Simulation summary

When ZrVNb6 (space group #38) is calculated with DFT-HSE06, the electronic DOS in a window of about ±0.4 eV centered on the Fermi energy is 1.217 states/eV per atom.

We ran MS1 on Zn13Al2 (space group #166) and found that its electronic DOS in a window of about ±0.4 eV centered on the Fermi energy is 0.290 states/eV per atom.

We ran DFT-HSE06 on Heusler HfNi2Al and found that its electronic DOS in a window of about ±0.4 eV centered on the Fermi energy is 0.494 states/eV per atom.

We ran mBEEF on Hf6CuZn5 (space group #12) and found that its electronic DOS in a window of about ±0.4 eV centered on the Fermi energy is 0.684 states/eV per atom.